First-principles data

According to r²SCAN, Ta4InGaSnC2 (space group P3m1) has a magnetic moment of 0.00 μ_B/atom. According to r²SCAN, Sc7SiS5 (space group Cmcm) has a crystal elongation from the Wulff construction of 1.18, an equilibrium morphology flatness of 1.05, an area fraction of the dominant facet family in the Wulff shape of 55 %, a weighted surface energy γ̄ (Wulff shape) of 0.92 J m-2, a formation energy E_f of 5 nm NPs of -1.640 eV per atom and an equilibrium morphology sphericity of 0.88. At the r2SCAN+U level, the point defect V_O^0 in Mn2Sc3AlO8 (space group P4_332) (O-rich conditions) shows a formation enthalpy of 6.71 eV. According to GGA-PBEsol, the (100) surface of Ni3PtN (space group Pm-3m) (no spin) has a surface energy per unit area of 1.85 J m-2. At the r²SCAN level, Sc4P3 (space group I-43d) shows an atomic volume of 17.8 Å3/atom. According to r²SCAN, cubic sodium tantalum oxide has a modulus of rigidity (G) of 122 GPa and an E-modulus of 307 GPa. According to r²SCAN, CsRu(CN)3 (space group Fm-3m) (no spin) has a ΔEf of -0.25 eV per atom. According to r²SCAN, the (331) surface of FeRh2Zn (space group Fm-3m) has a workfunction of 4.49 eV. At the HSE level, Ga2GeS2 (space group P-3m1) shows a theoretical E_gap of 0.67 eV. According to r2SCAN+U+rVV10, TlNi2GeO3(AsO4) (space group P-3) has a modulus of rigidity (G) of 23 GPa and an E-modulus of 64 GPa. According to r²SCAN, Ca3YRu4Ge2Si2 (space group P4mm) has an atomic volume of 20.1 Å3/atom. At the r2SCAN+U+rVV10 level, K2WMo2O10 (space group P2_12_12_1) shows a magnetic moment of 0.00 μ_B/atom. At the r2SCAN+DMFT at 600 K with a fixed double counting, paramagnetic level, Heusler Co2FeGe (space group Fm-3m) (double counting: fixed, kelvin: 600) shows a theoretical paramagnetic-phase band gap from dynamical mean-field theory of 0.0 eV, a maximum single-axis long-lived local moment of the paramagnetic phase from DMFT of 2.56 μ_B and a maximum DMFT instantaneous local moment √⟨m_z²⟩ of 2.76 μ_B. According to r2SCAN+rVV10, Sr8Au2Se7 (space group R-3m) (no spin) has a theoretical E_gap of 0.48 eV. According to r²SCAN, WSe (space group P6_3/m) has a magnetic moment of 0.00 μ_B/atom. At the HSE level, strontium scandate (space group Fd-3m) shows a theoretical direct band gap of 5.73 eV.